PtAl2 (space group Fm-3m), fluorite-type structure, in shear on (001) along [110], other stresses relaxed by r2SCAN meta-GGA → relative change in shear-plane spacing at 1.4% shear strain 0.0 %, relative change in shear-plane spacing at 3.5% shear strain -0.1 %, relative change in shear-plane spacing at 7% shear strain -0.4 %
amorphous ternary oxide containing indium and zinc in a mole ratio of 5 to 1, O atom (bonded to 3 In; 3.88 Å from the defect) at an O vacancy (charge +2; the missing O was bonded to 2 In and 2 Zn; nearest metals Zn at 2.3 Å, In at 2.4 Å, In at 2.4 Å, Zn at 2.7 Å and In at 3.8 Å) by r2SCAN meta-GGA (remark: such values missed their lab check; a learned potential made the glass) → oxygen-17 quadrupolar coupling C_Q 3.17 MHz, EFG tensor asymmetry 0.54
Si3N4 on polar-face Al0.25Ga0.75N, Al atom (bonded to 3 N at 1.80 to 2.06 Å and 1 Si at 2.55 Å; 2.7 Å from the defect's centre; 0.6 Å into the Al0.25Ga0.75N from the interface at the N face (000-1) of Al0.25Ga0.75N) at an N vacancy (charge -1; 3.3 Å into the Al0.25Ga0.75N from the interface at the N face (000-1) of Al0.25Ga0.75N) in a stack by HSE06 ΔSCF (remark: atoms' shifts narrowly missed their lab check; one small model of the interface; the frozen core made Al's shifts 12% off in test molecules) → change in the same atom's Al 2p binding energy on introducing the defect -0.98 eV
clean Ir(111) surface, band of the rock of CH3 bonded to N (the 3rd highest in wavenumber of 3 such; one mode per cell) at the reacting site before the step NMe2* + H* → HNMe2 (earlier: HNMe2 dissociates at a bond to H), cell covering 1.0 square nanometres by GGA-PBEsol (remark: not checked against measurements) → out-of-plane IR intensity per cell 0.0 km/mol
clean GaN(10-10) surface after uptake of 6.1 Cl atoms/nm², simulation cell with a 0.99 nm² cross-section parallel to the surface by r2SCAN+rVV10 (remark: a rebuilt layer, which a real surface needn't reach) → number of back bonds broken in the simulation cell 6
cubic TaC (tantalum monocarbide) (space group Fm-3m), P trapped at a vacancy of C by RPBE on rescaled r2SCAN geometries (remark: not checked against measurements; the small cell strains the interstitial, raising its energy) → log₁₀ cv for 50% P trapping at 100 °C (cv in vacancies per host atom) -68.1, log₁₀ cv for 50% P trapping at 400 °C (cv in vacancies per host atom) -37.2, log₁₀ cv for 50% P trapping at 800 °C (cv in vacancies per host atom) -23.0
β-Ga2O3 (space group C2/m), Cl on O's site next to Zn on Ga's site, charge +1, spin 1/2, on the Ga site with 4 O at a mean 1.84 Å and the O site with 3 Ga at a mean 1.91 Å, about C1 symmetry, nucleus: Cl with 1 Zn at 2.31 Å and 2 Ga at 2.35 to 2.37 Å, part of the defect, 3.18 Å from the atom with the most spin by HSE06 hybrid DFT (remark: the isotropic part lacks core polarization; in a test radical the isotropic part was over 25% off the all-electron value) → ³⁵Cl isotropic HFCC -0.47 MHz, b(³⁵Cl) (with A∥ = a + 2b) 1.05 MHz
arsenic dangling bond backed by two Ga atoms and one As atom, near an Al2O3/GaAs(001) (As-terminated) interface, 1.6 Å into the GaAs from interface 2, the lower As-terminated (001) face of GaAs against Al2O3, total charge +1, reaction: As-H + H on an anion → bare As + H2 by HSE06 + transition-state theory with a kT/h prefactor (remark: one path at one site in one model; the bonds that change differ from those named; an end point may not be fully relaxed; more than one step, with one saddle converged; not checked against measurements) → common logarithm of the forward rate coefficient in s⁻¹, with zero-point correction, at 125 °C 4.0, common logarithm of the forward rate coefficient in s⁻¹, with zero-point correction, at 400 °C 7.9
clean Mo(110) surface, band of the rock of CH3 bonded to Mo and Si (the 2nd highest in wavenumber of 3 such; 2 modes per cell) at the reacting site after the step SiMe3(NMe2) → SiMe3* + NMe2*, cell covering 1.1 square nanometres by GGA-PBEsol (remark: not checked against measurements; the product may have lower forms) → out-of-plane IR intensity per cell 0.4 km/mol
Ni3Si (space group Pm-3m), Co on Ni's site, rich limits set by the pure elements or spontaneous vacancies, ignoring other compounds by optB86b-vdW on r2SCAN geometries (remark: not checked against measurements) → dissolution energy of Co from bulk Co (Ni-rich) 0.35 eV, dissolution energy of Co from bulk Co (Si-rich) -0.26 eV
a regular Si-Si bond with added OH near the interface of Si4O5N2 on Si(001), 1.0 Å into the Si from interface 1 by HSE06 hybrid DFT (remark: one site in one model) → spin-only total magnetic moment of the supercell, charge state +1 0.00 μB
free-standing ZrO2 slab (parent phase: tetragonal P42/nmc, orientation: (112), cation layers: 8), indexing cell 3.6 Å × 3.6 Å × 5.2 Å, NH3 uptake of 1 per 37 Å² per side by one-shot HSE06 on r2SCAN+rVV10 orbitals and geometries (remark: not checked against measurements; the bare film is only metastable; it may have no barrier to the lower form; sensitive to the arrangement of H; only metastable) → change in ionization potential relative to the bare film (from the bulk VBM, averaged over both surfaces) 0.24 eV
amorphous ternary oxide containing indium and zinc in a mole ratio of 2 to 1, O atom (bonded to 3 In and 1 Zn at 1.98 to 2.19 Å), no defects, quench #6 by LAK on r2SCAN geometries (remark: such values missed their lab check; a learned potential made the glass) → oxygen-17 quadrupolar coupling C_Q 3.31 MHz
clean W(110) surface, C atom (bonded to 3 H and N; C-N 1.44 Å; one of 4 alike) of intact adsorbed Sn(NMe2)4, surface coverage 0.88 nm⁻² by r2SCAN ΔSCF on r2SCAN+rVV10 geometries (remark: its lab check passed, but had no case like this; at best metastable, as a reacted form is lower) → C 1s core-level binding energy (CLBE, Fermi-level reference, aligned to one measured peak) 285.04 eV
amorphous-phase In2O3, In atom (bonded to 5 O and 1 H; to 5 O without the defect; 1.98 Å from the defect) at an O vacancy holding one H (charge +1; as H on metal; the missing O was bonded to 4 In; nearest metals In at 2.3 Å, In at 2.4 Å, In at 2.5 Å, In at 2.6 Å and In at 3.5 Å) by r2SCAN meta-GGA (remark: not checked against measurements; a learned potential made the glass; without the cell's charged background, about 0.2 eV higher per unit of positive charge; with the core hole its sign may differ) → In 1s binding energy shift in the initial-state approximation, relative to the In mean in the pristine film 0.16 eV, initial-state In 1s core-level shift (CLS) from the same atom's binding energy in the pristine structure 0.28 eV
α-quartz SiO2(0001) with 9.7 geminal silanols per nm², etch step (*O)2SiF2 + HCl(g) + NH3(g) → (*O)SiClF2 + *OH + NH3(g) (HCl breaking the Si-O back bond, with NH3 as the proton's relay), 1.44 nm² cell by rev-vdW-DF2//r2SCAN+rVV10 (remark: r2SCAN+rVV10 missed its lab check on barriers; a higher saddle may lie on the way; a proton is already shared or passed in the adsorbed state; the saddle covers only a later part of the step) → barrier height ΔE‡ above the adsorbed pre-reaction complex 1.80 eV